Formula & Symmetry & System & Theory & Remark & Result \\
\hline
CTe$_2$ & Pnma & - & r2SCAN+D3(BJ) & - & ρ 4.243 g/cc; mean NN distance 1.906 Å; lattice constant b 7.155 Å; length of lattice vector c 6.395 Å; mean radius of the first coordination shell around the tellurium site 1.906 Å \\
YTaN2O & P3221 & - & HLE17 & doubtful & directionally averaged hole effective mass (harmonic mean) 1.425 m_0 \\
Zr3AlN & Cmcm & +3% uniaxial strain along [001], other dimensions held & HSEsol & - & calculated band gap 0.00 eV \\
Mn$_{17}$La$_2$ & R$\bar{3}$m & - & PBEsol & doubtful & elastic constant C$_{13}$ 99.87 GPa; elastic constant C$_{33}$ 245.5 GPa; elastic constant C$_{44}$ 64.95 GPa; highest spin magnetic moment among all atomic sites 2.093 μ_B; Voigt-Reuss-Hill Poisson ratio ν$_{VRH}$ 0.300; polycrystalline longitudinal sound velocity 5.387 km s⁻¹ \\
YPb$_3$Te$_4$ & Cmmm & - & PET-OMAD-S (machine-learned potential) & doubtful: it relaxed to a cell whose proportions differ from the given one's by over 8% & cell volume per atom 32.5 Å3/atom \\
B$_7$N$_4$P$_3$ & I$\bar{4}$m2 & - & PET-MAD-S 1.6 (machine-learned potential) & - & cell volume per atom 8.1 Å3/atom \\
Au2HgSiS3Se & Cm & - & PBEsol & doubtful & a-axis lattice constant 8.313 Å; lattice constant b 7.751 Å; length of lattice vector c 6.858 Å; mean bond length between the Au site and its 4 nearest neighbours 2.640 Å \\
NbTa$_4$CrSi$_6$ & P2/m & - & PET-OMat-S (machine-learned potential) & - & formation energy from the elements -0.01 eV per atom \\
In$_{12}$Mn & Im$\bar{3}$ & under 1 GPa pressure & r2SCAN & - & calculated band gap 0.00 eV \\
IrTa & Pnma & - & PET-OMat-S (machine-learned potential) & - & lowest optical phonon frequency at Γ (imaginary shown as negative) 86.20 cm-1 \\
Nb16AgAu & C2/m & - & PBEsol & - & D(E) averaged from about 0.4 eV below to about 0.4 eV above E$_F$ 0.942 states/eV per atom; polycrystalline shear modulus in the Voigt-Reuss-Hill approximation 50.40 GPa; polycrystalline Young's modulus (Hill) 138.6 GPa; Voigt-Reuss-Hill Poisson ratio ν$_{VRH}$ 0.375; polycrystalline longitudinal sound velocity 5.163 km s⁻¹; polycrystalline shear wave velocity 2.309 km s⁻¹ \\
Hf$_4$SiC$_5$ & R3m & - & optB88-vdW & doubtful: it includes the strain energy of another functional's geometry & formation energy from the elements 0.13 eV per atom \\